| crystal | symmetry | system | method | remark | result |
|---|---|---|---|---|---|
| CdHg3STe3 | Amm2 | -1% biaxial strain in the (001) plane | PBEsol | - | energy difference ΔE with respect to the unstrained lattice 0.854 meV atom⁻¹; average in-plane stress (tensile positive) -0.405 GPa |
| tetragonal Na$_2$InGaSe$_4$ | #82 | - | PBEsol | - | m$_h$* (harmonic average over directions) 0.465 m₀; arithmetic mean of the Voigt and Reuss shear moduli 7.57 GPa; Hill-averaged Young's modulus 20.72 GPa; elastic constant C$_{11}$ 55.40 GPa; elastic constant C$_{12}$ 24.71 GPa |
| alpha-Si$_3$N$_4$ | #159 | sheared by +3.6% between the [0001] and [11$\bar{2}$0] axes | r2SCAN | doubtful | m$_h$* (harmonic average over directions) 1.366 m₀ |
| tetragonal Ta$_2$V$_2$NbCr$_7$Mo$_4$ | #121 | - | r2SCAN | - | volume 13.9 Å³ per atom |
| Ni2Cu4Al | R3m | - | EAM (force field) | - | elastic constant C$_{44}$ 28.06 GPa; Voigt-Reuss-Hill Poisson ratio ν$_{VRH}$ 0.326; polycrystalline P-wave velocity 4.383 km/s; transverse acoustic velocity v$_T$ in polycrystalline form 2.229 km/s; Debye temperature Θ$_D$ from the average sound velocity 323.6 K |
| TiRhCu2 | I4/mmm | -1.5% uniaxial strain along [100] | LDA (VWN) | - | mean density of states in a window of roughly ±0.2 eV centred on E$_F$ 0.411 states/eV per atom; mean Fermi velocity ⟨v$_F$⟩ 3.832 10⁵ m/s |
| tetragonal K$_3$FeO$_4$ | #139 | - | r2SCAN | - | max. atomic spin moment m$_s$ 3.058 μ_B |
| orthorhombic Nb$_3$MoAl$_4$ | #38 | - | vdW-DF2 | doubtful: it includes the strain energy of another functional's geometry | relative energy E$_{rel}$ (reference: I4mm ordering) -2.461 meV atom⁻¹ |